First-principles data

## Cu2CdSnSe2S2 (Fmm2), holes
r²SCAN+SOC results
remark: The undoped crystal's own electrons and holes change the coefficient by 10 μV/K or more up to 10¹⁸ per cm³ at 300 K, up to 10¹⁹ at 600 K and up to 10²⁰ at 900 K, and the second set's often at heavier doping and lower temperature too. Those values, of which some even have their sign reversed, hang on the gap, and on giving electrons and holes the same relaxation time. r2SCAN usually makes a gap too narrow. HSE06 gives these bands a gap of 0.82 eV
Seebeck coefficient (1e+18 cm⁻³ doping, 600 K): -97 uV/K
Seebeck coefficient (1e+19 cm⁻³ doping, 600 K): 173 uV/K
Seebeck coefficient (1e+20 cm⁻³ doping, 600 K): 291 uV/K
Seebeck coefficient (1e+21 cm⁻³ doping, 600 K): 130 uV/K

## La2SiO4(CO3) (P-1), hole transport
HSE06+SOC results
Seebeck coefficient (1e+18 cm⁻³ doping, 600 K): 714 uV/K
Seebeck coefficient (1e+19 cm⁻³ doping, 600 K): 515 uV/K
Seebeck coefficient (1e+20 cm⁻³ doping, 600 K): 318 uV/K
Seebeck coefficient (1e+21 cm⁻³ doping, 600 K): 131 uV/K

## Sm2SCl4 (C2/c), holes
r²SCAN+SOC results
Seebeck coefficient (1e+18 cm⁻³ doping, 600 K): 767 uV/K
Seebeck coefficient (1e+19 cm⁻³ doping, 600 K): 568 uV/K
Seebeck coefficient (1e+20 cm⁻³ doping, 600 K): 370 uV/K
Seebeck coefficient (1e+21 cm⁻³ doping, 600 K): 175 uV/K

## Hf2TiNi2Pd2As4 (Pm), holes
r²SCAN+SOC results
remark: The undoped crystal's own electrons and holes change the coefficient by 10 μV/K or more up to 10²⁰ per cm³ at 300 K, up to 10²¹ at 600 K and up to 10²¹ at 900 K, and the second set's often at heavier doping and lower temperature too. Those values, of which some even have their sign reversed, hang on the overlap, and on giving electrons and holes the same relaxation time. r2SCAN can close a real gap. HSE06 gives these bands no gap
Seebeck coefficient (1e+18 cm⁻³ doping, 600 K): 0 uV/K
Seebeck coefficient (1e+19 cm⁻³ doping, 600 K): 1 uV/K
Seebeck coefficient (1e+20 cm⁻³ doping, 600 K): 11 uV/K
Seebeck coefficient (1e+21 cm⁻³ doping, 600 K): 49 uV/K

## MgSeO3·2H2O (P21/c), CB electrons
r²SCAN+SOC results
Seebeck coefficient (1e+18 cm⁻³ doping, 600 K): -696 uV/K
Seebeck coefficient (1e+19 cm⁻³ doping, 600 K): -498 uV/K
Seebeck coefficient (1e+20 cm⁻³ doping, 600 K): -302 uV/K
Seebeck coefficient (1e+21 cm⁻³ doping, 600 K): -123 uV/K

## Al2BiAs (I-42d), CB electrons
HSE06+SOC results
Seebeck coefficient (1e+18 cm⁻³ doping, 600 K): -458 uV/K
Seebeck coefficient (1e+19 cm⁻³ doping, 600 K): -295 uV/K
Seebeck coefficient (1e+20 cm⁻³ doping, 600 K): -168 uV/K
Seebeck coefficient (1e+21 cm⁻³ doping, 600 K): -78 uV/K

## MgCdSn2P4 (I-4), electrons
r²SCAN+SOC results
Seebeck coefficient (1e+18 cm⁻³ doping, 600 K): -333 uV/K
Seebeck coefficient (1e+19 cm⁻³ doping, 600 K): -160 uV/K
Seebeck coefficient (1e+20 cm⁻³ doping, 600 K): -107 uV/K

## Mg3(AsO4)2 (P21/c), holes
r²SCAN+SOC results
remark: The holes are so heavy that they may hop rather than move in bands, which the calculation assumes
Seebeck coefficient (1e+18 cm⁻³ doping, 600 K): 866 uV/K
Seebeck coefficient (1e+19 cm⁻³ doping, 600 K): 668 uV/K
Seebeck coefficient (1e+20 cm⁻³ doping, 600 K): 469 uV/K
Seebeck coefficient (1e+21 cm⁻³ doping, 600 K): 269 uV/K

## CaSiTeO6 (P312), hole transport
HSE06+SOC results
remark: The holes are so heavy that they may hop rather than move in bands, which the calculation assumes
Seebeck coefficient (1e+18 cm⁻³ doping, 600 K): 886 uV/K
Seebeck coefficient (1e+19 cm⁻³ doping, 600 K): 688 uV/K
Seebeck coefficient (1e+20 cm⁻³ doping, 600 K): 489 uV/K
Seebeck coefficient (1e+21 cm⁻³ doping, 600 K): 291 uV/K

## LiBaGe2 (Pnma), CB electrons
r²SCAN+SOC results
remark: The undoped crystal's own electrons and holes change the coefficient by 10 μV/K or more up to 10²¹ per cm³ at 300 K, up to 10²¹ at 600 K and up to 10²¹ at 900 K, and the second set's often at heavier doping and lower temperature too. Those values, of which some even have their sign reversed, hang on the overlap, and on giving electrons and holes the same relaxation time. r2SCAN can close a real gap. HSE06 gives these bands no gap
Seebeck coefficient (1e+18 cm⁻³ doping, 600 K): 2 uV/K
Seebeck coefficient (1e+19 cm⁻³ doping, 600 K): 2 uV/K
Seebeck coefficient (1e+20 cm⁻³ doping, 600 K): 2 uV/K
Seebeck coefficient (1e+21 cm⁻³ doping, 600 K): 5 uV/K

## C2H3CuN4S (P21/c), holes
r²SCAN+SOC results
remark: The holes are so heavy that they may hop rather than move in bands, which the calculation assumes
Seebeck coefficient (1e+18 cm⁻³ doping, 600 K): 849 uV/K
Seebeck coefficient (1e+19 cm⁻³ doping, 600 K): 650 uV/K
Seebeck coefficient (1e+20 cm⁻³ doping, 600 K): 452 uV/K
Seebeck coefficient (1e+21 cm⁻³ doping, 600 K): 253 uV/K

## Sr4OF6 (P42/nmc), holes
r²SCAN+SOC results
remark: The holes are so heavy that they may hop rather than move in bands, which the calculation assumes
Seebeck coefficient (1e+18 cm⁻³ doping, 600 K): 884 uV/K
Seebeck coefficient (1e+19 cm⁻³ doping, 600 K): 686 uV/K
Seebeck coefficient (1e+20 cm⁻³ doping, 600 K): 487 uV/K
Seebeck coefficient (1e+21 cm⁻³ doping, 600 K): 286 uV/K

## LaAgF4 (P4/mmm), hole transport
HSE06+SOC results
remark: The holes are so heavy that they may hop rather than move in bands, which the calculation assumes
Seebeck coefficient (1e+18 cm⁻³ doping, 600 K): 859 uV/K
Seebeck coefficient (1e+19 cm⁻³ doping, 600 K): 661 uV/K
Seebeck coefficient (1e+20 cm⁻³ doping, 600 K): 462 uV/K
Seebeck coefficient (1e+21 cm⁻³ doping, 600 K): 263 uV/K

## Li3PrSb2 (P-3m1), hole transport
HSE06 results
Seebeck coefficient (1e+18 cm⁻³ doping, 600 K): -6 uV/K
Seebeck coefficient (1e+19 cm⁻³ doping, 600 K): 63 uV/K
Seebeck coefficient (1e+20 cm⁻³ doping, 600 K): 105 uV/K

## CaNbVO6 (P-31c), CB electrons
r²SCAN+SOC results
remark: The electrons are so heavy that they may hop rather than move in bands, which the calculation assumes
Seebeck coefficient (1e+18 cm⁻³ doping, 600 K): -841 uV/K
Seebeck coefficient (1e+19 cm⁻³ doping, 600 K): -643 uV/K
Seebeck coefficient (1e+20 cm⁻³ doping, 600 K): -444 uV/K
Seebeck coefficient (1e+21 cm⁻³ doping, 600 K): -245 uV/K

## cristobalite-type boron orthophosphate, CB electrons
r²SCAN+SOC results
Seebeck coefficient (1e+18 cm⁻³ doping, 600 K): -509 uV/K
Seebeck coefficient (1e+19 cm⁻³ doping, 600 K): -313 uV/K
Seebeck coefficient (1e+20 cm⁻³ doping, 600 K): -136 uV/K

## O3-NaRhO2, hole transport
r²SCAN+SOC results
remark: The undoped crystal's own electrons and holes change the coefficient by 10 μV/K or more up to 10¹⁸ per cm³ at 900 K, and the second set's often at heavier doping and lower temperature too. Those values hang on the gap, and on giving electrons and holes the same relaxation time. r2SCAN usually makes a gap too narrow. HSE06 gives these bands a gap of 3.22 eV; The holes are so heavy that they may hop rather than move in bands, which the calculation assumes
Seebeck coefficient (1e+18 cm⁻³ doping, 600 K): 878 uV/K
Seebeck coefficient (1e+19 cm⁻³ doping, 600 K): 680 uV/K
Seebeck coefficient (1e+20 cm⁻³ doping, 600 K): 481 uV/K
Seebeck coefficient (1e+21 cm⁻³ doping, 600 K): 282 uV/K

## x-calcium orthosilicate, hole transport
r²SCAN+SOC results
remark: The holes are so heavy that they may hop rather than move in bands, which the calculation assumes
Seebeck coefficient (1e+18 cm⁻³ doping, 600 K): 817 uV/K
Seebeck coefficient (1e+19 cm⁻³ doping, 600 K): 618 uV/K
Seebeck coefficient (1e+20 cm⁻³ doping, 600 K): 420 uV/K
Seebeck coefficient (1e+21 cm⁻³ doping, 600 K): 221 uV/K

## Ba3Sc2MoO9 (P-3m1), CB electrons
HSE06+SOC results
Seebeck coefficient (1e+18 cm⁻³ doping, 600 K): -759 uV/K
Seebeck coefficient (1e+19 cm⁻³ doping, 600 K): -560 uV/K
Seebeck coefficient (1e+20 cm⁻³ doping, 600 K): -362 uV/K
Seebeck coefficient (1e+21 cm⁻³ doping, 600 K): -167 uV/K

## SrLaAuO3 (Cmcm), CB electrons
r²SCAN+SOC results
Seebeck coefficient (1e+18 cm⁻³ doping, 600 K): -657 uV/K
Seebeck coefficient (1e+19 cm⁻³ doping, 600 K): -458 uV/K
Seebeck coefficient (1e+20 cm⁻³ doping, 600 K): -260 uV/K
Seebeck coefficient (1e+21 cm⁻³ doping, 600 K): -72 uV/K

## Rb2Te5 (C2/m), hole transport
r²SCAN+SOC results
remark: The undoped crystal's own electrons and holes change the coefficient by 10 μV/K or more up to 10¹⁸ per cm³ at 600 K and up to 10¹⁹ at 900 K, and the second set's often at heavier doping and lower temperature too. Those values, of which some even have their sign reversed, hang on the gap, and on giving electrons and holes the same relaxation time. r2SCAN usually makes a gap too narrow. HSE06 gives these bands a gap of 0.76 eV
Seebeck coefficient (1e+18 cm⁻³ doping, 600 K): 109 uV/K
Seebeck coefficient (1e+19 cm⁻³ doping, 600 K): 297 uV/K
Seebeck coefficient (1e+20 cm⁻³ doping, 600 K): 158 uV/K
Seebeck coefficient (1e+21 cm⁻³ doping, 600 K): 91 uV/K

## Al2TeS2 (I41md), holes
r²SCAN+SOC results
Seebeck coefficient (1e+18 cm⁻³ doping, 600 K): 766 uV/K
Seebeck coefficient (1e+19 cm⁻³ doping, 600 K): 568 uV/K
Seebeck coefficient (1e+20 cm⁻³ doping, 600 K): 369 uV/K
Seebeck coefficient (1e+21 cm⁻³ doping, 600 K): 172 uV/K

## Aurivillius-phase strontium bismuth tantalum oxide (Cmc21), CB electrons
r²SCAN+SOC results
Seebeck coefficient (1e+18 cm⁻³ doping, 600 K): -572 uV/K
Seebeck coefficient (1e+19 cm⁻³ doping, 600 K): -375 uV/K
Seebeck coefficient (1e+20 cm⁻³ doping, 600 K): -186 uV/K
Seebeck coefficient (1e+21 cm⁻³ doping, 600 K): -57 uV/K

## ordered HgTe0.25Se0.5S0.25 (I-42m), hole transport
r²SCAN+SOC results
remark: The undoped crystal's own electrons and holes change the coefficient by 10 μV/K or more up to 10¹⁹ per cm³ at 300 K, up to 10²⁰ at 600 K and up to 10²⁰ at 900 K, and the second set's often at heavier doping and lower temperature too. Those values, of which some even have their sign reversed, hang on the gap, and on giving electrons and holes the same relaxation time. r2SCAN usually makes a gap too narrow. HSE06 gives these bands a gap of 0.03 eV
Seebeck coefficient (1e+18 cm⁻³ doping, 600 K): -49 uV/K
Seebeck coefficient (1e+19 cm⁻³ doping, 600 K): 3 uV/K
Seebeck coefficient (1e+20 cm⁻³ doping, 600 K): 174 uV/K
Seebeck coefficient (1e+21 cm⁻³ doping, 600 K): 87 uV/K

## Y2SiO4Se (Pbcm), CB electrons
r²SCAN+SOC results
Seebeck coefficient (1e+18 cm⁻³ doping, 600 K): -705 uV/K
Seebeck coefficient (1e+19 cm⁻³ doping, 600 K): -507 uV/K
Seebeck coefficient (1e+20 cm⁻³ doping, 600 K): -312 uV/K
Seebeck coefficient (1e+21 cm⁻³ doping, 600 K): -136 uV/K

## zinc nitride fluoride (Zn2NF) (Pna21), hole transport
r²SCAN+SOC results
Seebeck coefficient (1e+18 cm⁻³ doping, 600 K): 790 uV/K
Seebeck coefficient (1e+19 cm⁻³ doping, 600 K): 592 uV/K
Seebeck coefficient (1e+20 cm⁻³ doping, 600 K): 394 uV/K
Seebeck coefficient (1e+21 cm⁻³ doping, 600 K): 196 uV/K

## HoMgIn (P-62m), CB electrons
HSE06 results
Seebeck coefficient (1e+18 cm⁻³ doping, 600 K): -22 uV/K
Seebeck coefficient (1e+19 cm⁻³ doping, 600 K): -22 uV/K
Seebeck coefficient (1e+20 cm⁻³ doping, 600 K): -22 uV/K
Seebeck coefficient (1e+21 cm⁻³ doping, 600 K): -23 uV/K

## Sr3Si2As4 (C2/c), CB electrons
r²SCAN+SOC results
Seebeck coefficient (1e+18 cm⁻³ doping, 600 K): -556 uV/K
Seebeck coefficient (1e+19 cm⁻³ doping, 600 K): -361 uV/K
Seebeck coefficient (1e+20 cm⁻³ doping, 600 K): -188 uV/K
Seebeck coefficient (1e+21 cm⁻³ doping, 600 K): -63 uV/K

## half-Heusler ErAuSn (F-43m), holes
HSE06 results
Seebeck coefficient (1e+18 cm⁻³ doping, 600 K): 13 uV/K
Seebeck coefficient (1e+19 cm⁻³ doping, 600 K): 108 uV/K
Seebeck coefficient (1e+20 cm⁻³ doping, 600 K): 180 uV/K
Seebeck coefficient (1e+21 cm⁻³ doping, 600 K): 54 uV/K

## Au2HfTe3 (C2/m), hole transport
r²SCAN+SOC results
remark: The undoped crystal's own electrons and holes change the coefficient by 10 μV/K or more up to 10¹⁹ per cm³ at 600 K and up to 10²⁰ at 900 K, and the second set's often at heavier doping and lower temperature too. Those values, of which some even have their sign reversed, hang on the gap, and on giving electrons and holes the same relaxation time. r2SCAN usually makes a gap too narrow. HSE06 gives these bands a gap of 0.71 eV
Seebeck coefficient (1e+18 cm⁻³ doping, 600 K): 20 uV/K
Seebeck coefficient (1e+19 cm⁻³ doping, 600 K): 349 uV/K
Seebeck coefficient (1e+20 cm⁻³ doping, 600 K): 237 uV/K
Seebeck coefficient (1e+21 cm⁻³ doping, 600 K): 83 uV/K

## MgHfN2 (I41/amd), hole transport
r²SCAN+SOC results
Seebeck coefficient (1e+18 cm⁻³ doping, 600 K): 590 uV/K
Seebeck coefficient (1e+19 cm⁻³ doping, 600 K): 394 uV/K
Seebeck coefficient (1e+20 cm⁻³ doping, 600 K): 213 uV/K
Seebeck coefficient (1e+21 cm⁻³ doping, 600 K): 92 uV/K

## AlN (R3m), holes
r²SCAN+SOC results
Seebeck coefficient (1e+18 cm⁻³ doping, 600 K): 764 uV/K
Seebeck coefficient (1e+19 cm⁻³ doping, 600 K): 566 uV/K
Seebeck coefficient (1e+20 cm⁻³ doping, 600 K): 371 uV/K
Seebeck coefficient (1e+21 cm⁻³ doping, 600 K): 194 uV/K